Calculated properties

- ordered In0.25Ga0.75Sb0.5As0.5 (space group Amm2): GGA-PBEsol lowest zone-centre optic mode frequency (negative when imaginary) 33.10 cm⁻¹
- HfNi2Si2 (space group I4/mmm), at 10 GPa: GGA-PBEsol lowest zone-centre optic mode frequency (negative when imaginary) 156.4 cm⁻¹